First-principles data

Within HSE06 hybrid DFT, Fe3GaN (Cmcm) (remark: doubtful) is found to have an atomic volume of 12.3 Å³ per atom.
W6Mo3Cr3C7N5 (P1) (+0.5% biaxial strain in the (001) plane) was studied in DFT (PBEsol), where its atomic volume equals 9.7 Å³ per atom.
Within HSEsol, Hg2SeS (P-4m2) is found to have an atomic volume of 26.8 Å³ per atom.
BaAgBiTe3 (P2_1/m) was studied in PET-MAD-S 1.6 (machine-learned potential), where its atomic volume equals 34.9 Å³ per atom.